Calculations on an O atom (of a hydroxyl; neighbours Zn at 2.01 Å (which has 4 O), In at 2.10 Å (5 O), In at 2.54 Å (6 O); H at 0.997 Å; 1.0 Å from the defect) at interstitial H (charge +1; as a hydroxyl; nearest metals Zn at 2.3 Å, Zn at 2.5 Å, In at 2.8 Å, In at 2.8 Å and In at 3.0 Å) in amorphous indium zinc oxide with an atomic In:Zn ratio of 1:3 with r2SCAN with half a core hole (remark: such values missed their lab check; a learned potential made the glass; includes a lasting rearrangement of the glass) yield a change in oxygen K-edge X-ray absorption onset energy from that of the same atom without the defect of 1.53 eV and an O K-edge XAS spectral centroid relative to that of the same atom in the absence of the defect of 1.65 eV.
Calculations on an O atom (of a hydroxyl; neighbours Ga at 2.03 Å (which has 5 O), In at 2.08 Å (4 O); H at 0.981 Å; 0.98 Å from the defect) at interstitial H (charge +1; as a hydroxyl; nearest metals Ga at 2.4 Å, In at 2.7 Å, Ga at 2.8 Å, Zn at 2.9 Å and In at 3.5 Å) in low-density a-InGaZnO4 (ρ = 5.53 g/cm³) with LAK with a full core hole on r2SCAN geometries (remark: such values missed their lab check; a learned potential made the glass) yield a change in oxygen K-edge X-ray absorption onset energy from that of the same atom without the defect of 1.86 eV and an O K-edge XAS spectral centroid relative to that of the same atom in the absence of the defect of 0.99 eV.